Calculated properties

| Crystal | System | Theory | Remark | Energy barrier for permeation from the gas phase to the highest saddle point on the most favourable path through the glass [eV] | Diffusion energy barrier ΔE_diff (top of the easiest pathway through the glass, with the lowest-energy site as zero) [eV] |
|---|---|---|---|---|---|
| compacted SiO₂ glass | one He atom, at the migration bottleneck of one glass model, inside a ring with 8 Si and 8 O members, centred 1.93 Å from the nearest atom before gas insertion, tightest contact 2.23 Å from guest He to host O | r2SCAN on r2SCAN+rVV10 geometries | not checked against measurements; the glass is a bond-switching model | 0.52 | 0.50 |